With r²SCAN, we obtain for Sr2Zn2InGa5 in C2 a mass per unit volume of 5.973 g/cm³, a ⟨d_NN⟩ of 2.718 Å, a unit-cell parameter a of 6.232 Å, a cell length b of 11.04 Å, a unit-cell edge length c of 6.217 Å and a conventional-cell β of 90.13 °. Calculations on tetragonal LaCePt8In2 in P-4m2 with r²SCAN yield a mass per unit volume of 15.28 g/cm³, a ⟨d_NN⟩ of 2.828 Å, an average bond length from Ce to its 16 closest atoms of 3.194 Å and an average bond length from La to its 16 closest atoms of 3.232 Å. With GGA-PBEsol, we obtain for monoclinic Zn2Si2AsP3 in C2 a mass per unit volume of 3.806 g/cm³, a ⟨d_NN⟩ of 2.290 Å, a unit-cell parameter a of 11.85 Å, a cell length b of 5.404 Å, a unit-cell edge length c of 5.424 Å and a conventional-cell β of 116.9 °. Calculations on monoclinic RbK3Ga4H4 in Pm with r²SCAN yield a mass per unit volume of 3.012 g/cm³, a unit-cell parameter a of 7.456 Å, a cell length b of 4.734 Å, a unit-cell edge length c of 8.135 Å, a conventional-cell β of 111.2 ° and an average bond length from K to its 4 closest atoms of 2.789 Å. Calculations on hexagonal Sr2NiSi3 in P-62m with r²SCAN yield a mass per unit volume of 4.004 g/cm³, a ⟨d_NN⟩ of 2.660 Å, a unit-cell parameter a of 10.93 Å, a unit-cell edge length c of 3.826 Å and an average bond length from Sr to its 9 closest atoms of 3.343 Å. Calculations on W3SeS5 in Cm with r²SCAN+D3(BJ) yield a mass per unit volume of 7.917 g/cm³, a ⟨d_NN⟩ of 2.418 Å, a unit-cell parameter a of 5.527 Å, a cell length b of 9.573 Å, a unit-cell edge length c of 6.532 Å and a conventional-cell β of 106.3 °. With HSE, we obtain for tetragonal LaCrCl2F4 in I4/mmm a mass per unit volume of 3.055 g/cm³, a ⟨d_NN⟩ of 2.068 Å, a unit-cell parameter a of 5.959 Å, a unit-cell edge length c of 10.34 Å, a mean nearest-neighbour distance of F of 1.904 Å and a mean nearest-neighbour distance of Cl of 2.356 Å. Calculations on Cd8Zr3TiO16 in P2 with r²SCAN yield a mass per unit volume of 6.227 g/cm³, a ⟨d_NN⟩ of 2.103 Å, a unit-cell parameter a of 6.595 Å, a cell length b of 6.588 Å, a unit-cell edge length c of 9.064 Å and a conventional-cell β of 90.53 °.